Simulation summary

am-InGaZnO4, O atom (neighbours Ga at 1.87 Å (which has 4 O), Zn at 1.90 Å (3 O), Zn at 1.99 Å (4 O), In at 2.36 Å (5 O); 2.94 Å from the defect) at an O vacancy (charge +2; the missing O was bonded to 1 Ga and 2 Zn; nearest metals Zn at 2.6 Å, Zn at 2.8 Å, Zn at 2.9 Å, Ga at 2.9 Å and Ga at 3.5 Å)
functional: r²SCAN
remark: not checked against measurements; a learned potential made the glass; without the cell's charged background, about 0.2 eV higher per unit of positive charge; with the core hole its sign may differ
initial-state O 1s binding-energy shift (relative to its element's mean in the defect-free film): 0.84 eV
initial-state O 1s binding-energy shift (relative to the same atom without the defect): 0.71 eV